Simulation summary

We ran DFT (PBEsol) on LaLiSi3 (I4mm) (on the lattice of LaRhSi3) and found that its mean nearest-neighbour distance is 2.588 Å and its mean distance d_avg of the 5 nearest atoms from the Li site is 2.453 Å.
When TaW3 intermetallic (Pm-3m) (in the TaCo3 lattice) is calculated with r2SCAN meta-GGA, the mean nearest-neighbour distance is 2.547 Å and the mean distance d_avg of the 12 nearest atoms from the W site is 2.547 Å.
We ran DFT (PBEsol) on zinc blende BP ((001) plane strained biaxially by +2.4%, remaining dimensions unchanged) and found that its mean nearest-neighbour distance is 1.990 Å, its min. B–1NN distance is 1.990 Å and its longest B–neighbour distance in the first coordination sphere is 1.990 Å.
We ran DFT (PBEsol) on spinel ZnIn2S4 (in the CdIn2S4 lattice) and found that its mean nearest-neighbour distance is 2.508 Å and its mean distance d_avg of the 4 nearest atoms from the Zn site is 2.447 Å.
We ran DFT (PBEsol) on the potassium yttrium sulfide KYS2 (R-3m) (in the KBiS2 lattice) and found that its mean nearest-neighbour distance is 2.890 Å and its mean distance d_avg of the 6 nearest atoms from the Y site is 2.774 Å.
We ran DFT (PBEsol) on Pt2Ga3 intermetallic (P-3m1) (in the Pt2Al3 lattice) and found that its mean nearest-neighbour distance is 2.503 Å and its avg. 1NN shell distance (Ga site) is 2.747 Å.
We ran DFT (PBEsol) on TaVWC2 (R3m) (on the lattice of HfVWC2) and found that its mean nearest-neighbour distance is 2.131 Å and its mean distance d_avg of the 3 nearest atoms from the Ta site is 2.155 Å.
When wurtzite InN ((0001) plane strained biaxially by +2.4%, remaining dimensions unchanged) is calculated with DFT (PBEsol), the mean nearest-neighbour distance is 2.188 Å, the min. In–1NN distance is 2.188 Å and the longest In–neighbour distance in the first coordination sphere is 2.191 Å.
We ran DFT (PBEsol) on beta-MgPd3 (in the TiPd3 lattice) and found that its mean nearest-neighbour distance is 2.735 Å and its mean distance d_avg of the 12 nearest atoms from the Mg site is 2.735 Å.
When A15 Nb3Sn (Pm-3n) ((001) plane strained biaxially by +1.5%, remaining dimensions unchanged) is calculated with r2SCAN meta-GGA, the mean nearest-neighbour distance is 2.722 Å, the min. Sn–1NN distance is 2.990 Å and the longest Sn–neighbour distance in the first coordination sphere is 3.001 Å.
When chalcopyrite-type NaPN2 ((001) plane strained biaxially by +4.5%, remaining dimensions unchanged) is calculated with DFT (PBEsol), the mean nearest-neighbour distance is 1.893 Å, the min. P–1NN distance is 1.672 Å and the longest P–neighbour distance in the first coordination sphere is 1.672 Å.
We ran DFT (PBEsol) on cubic BaF2 (Fm-3m) (under uniaxial strain of +2.4% in the [001] direction, other dimensions fixed) and found that its mean nearest-neighbour distance is 2.690 Å, its min. F–1NN distance is 2.690 Å and its longest F–neighbour distance in the first coordination sphere is 2.690 Å.
We ran DFT (PBEsol) on GaAlP2 (R3m) (on the lattice of InAlP2) and found that its mean nearest-neighbour distance is 2.455 Å and its mean distance d_avg of the 4 nearest atoms from the Ga site is 2.457 Å.
When CuAu-ordered GaAlAs2 (P-4m2) (+1.6% uniaxial strain along [001], other dimensions held) is calculated with DFT (PBEsol), the mean nearest-neighbour distance is 2.467 Å, the min. As–1NN distance is 2.467 Å and the longest As–neighbour distance in the first coordination sphere is 2.468 Å.
When layered LiCoO2 (R-3m) (-3% biaxial strain in the (10-10) plane, other dimensions held) is calculated with DFT (PBEsol), the mean nearest-neighbour distance is 1.914 Å, the min. Co–1NN distance is 1.883 Å and the longest Co–neighbour distance in the first coordination sphere is 1.898 Å.
When AsAlNP (Pmm2) (on the lattice of GaAlNP) is calculated with r2SCAN meta-GGA, the mean nearest-neighbour distance is 2.042 Å and the mean distance d_avg of the 4 nearest atoms from the As site is 2.205 Å.